First-principles data

## trigonal PtAs (space group No. 164), neutral vacancy on the As sublattice, supercell size: 36 atoms
rev-vdW-DF2 results
density of states within about 0.4 eV of the Fermi energy: 0.417 states/eV per atom

## tetragonal Hf₃Si₂ (space group No. 127), Al atom occupying a Si lattice site, on 1 of 12 sublattice sites
PBEsol results
substitution energy: 1.36 eV

## rhombohedral K₃Mn₂O₈ (space group No. 166), neutral vacancy on the K sublattice (6-fold site), supercell size: 26 atoms
r2SCAN results
average outward movement of the atoms coordinating the defect site: 0.028 angstrom
maximum host-atom displacement: 0.086 angstrom

## rhombohedral HfSnS₂ (space group No. 166), neutral vacancy on the S sublattice, vs. pure elements, 36 atoms/cell
SG4 results
remark: doubtful: it includes the strain energy of another functional's geometry
ΔE_f: 3.65 eV

## tetragonal Mg₇Sc (space group No. 139)
r2SCAN results
density of states within about 0.4 eV of the Fermi energy: 0.510 states/eV per atom

## tetragonal CoPtNi₂ (100) surface (space group No. 139), 3.6 Å slab
PBEsol+SOC results
WF: 5.17 eV

## rhombohedral BiSbSeTe₂ (space group No. 166), free-standing 2D crystal, 3-layer slab
r2SCAN+D4 results
remark: doubtful
E_vac − E_CBM: 4.46 eV

## tetragonal U₂O₂Te (101) surface (space group No. 139), 3.7 Å slab
PBEsol+U results
largest single-site spin moment (m_max): 2.167 μB

## monoclinic SrCoTeO₅ (110) surface (space group No. 15), 10.4 Å slab
r2SCAN results
largest single-site spin moment (m_max): 2.507 μB

## ordered Ba₀.₇₅Ca₀.₂₅, (110) slab, thickness ≈ 14 Å, Eu substituted for the outermost Ba
HSE06 results
net magnetic moment μ: 2.83 μB per atom

## Ga2NP (space group Cm), neutral P-on-Ga antisite (site 3 of 4), 32-atom cell, from the pure elements
LDA results
remark: doubtful: it includes the strain energy of another functional's geometry
ΔE_f: 1.70 eV

## monoclinic Y₆CSe₃S₂ (space group No. 12)
SCAN+rVV10 results
density of states within about 0.4 eV of the Fermi energy: 0.339 states/eV per atom

## cubic TlAt (001) surface (space group No. 225), 14.0 Å slab
HSE06 results
IP: 5.54 eV

## monoclinic CdSn₃O₄ (space group No. 11), neutral Cd on the Sn site (site 2 of 3), vs. pure elements, 32 atoms/cell
HSE06 results
remark: doubtful: it includes the strain energy of another functional's geometry
ΔE_f: 1.76 eV

## orthorhombic Ag₂CuAl₄ (space group No. 44)
r2SCAN+D3(BJ)-ATM results
mean atomic volume: 15.3 Å3/atom

## tetragonal La₂Ta₄SiGe₃C₂ (space group No. 107)
optB86b-vdW results
remark: doubtful: it includes the strain energy of another functional's geometry
alloy formation enthalpy from the P4/mmm parent compounds LaTa₂Si₂C and LaTa₂Ge₂C: -0.784 meV per atom

## trigonal RbCdInCl₆ (space group No. 149), neutral vacancy on the Cl sublattice, supercell size: 27 atoms
HSE06 results
calculated largest gap near E_F: 2.725 eV
calculated energy separation between the highest filled and lowest empty states: 1.266 eV
net spin magnetic moment per cell: 1 μB
largest single-site spin moment (m_max): 0.321 μB

## trigonal Co₃PdNi₂ (11-20) surface (space group No. 156), 5.1 Å slab
r2SCAN results
surface energy per unit area: 2.12 J/m2

## tetragonal W₂IrRh (space group No. 139), neutral vacancy on the Ir sublattice, supercell size: 32 atoms
HSEsol results
density of states within about 0.4 eV of the Fermi energy: 0.441 states/eV per atom

## orthorhombic Rb₃AuSn₄ (space group No. 59), Ag atom occupying an Au lattice site, on 1 of 4 sublattice sites
PBEsol results
calculated largest gap near E_F: 0.467 eV
calculated energy separation between the highest filled and lowest empty states: 0.467 eV

## rhombohedral ZrNb₃C₄ (space group No. 166), neutral Zr on the Nb site (site 1 of 2), supercell size: 32 atoms
BEEF-vdW results
density of states within about 0.4 eV of the Fermi energy: 0.334 states/eV per atom

## cubic Nb₂VMo (space group No. 225)
r2SCAN results
density of states within about 0.4 eV of the Fermi energy: 1.215 states/eV per atom

## orthorhombic TlMo₂O₂Cl₇ (space group No. 59), neutral vacancy on the Cl sublattice (site 1 of 3), vs. pure elements, 24 atoms/cell
LDA results
remark: doubtful: it includes the strain energy of another functional's geometry
ΔE_f: 2.34 eV

## tetragonal LiCu₃Cl₄ (space group No. 121)
HSE06 results
orientationally averaged effective hole mass (harmonic average): 1.504 m₀
50th-percentile optical transition energy: 10.24 eV